Computed values

regular Al–O bond, near-interface, Al$_{2}$O$_{3}$ on Ge(001), 0.9 Å into the amorphous Al2O3 from interface 1, the upper (001) face of Ge against Al2O3, total charge 0, reaction: Al-O + HF → Al-F + H-O by r²SCAN+rVV10 (remark: one path at one site in one model; the end is hardly a minimum; not checked against measurements) -> FS energy referenced to the separated reactants, neutral site and gas-phase HF 0.34 eV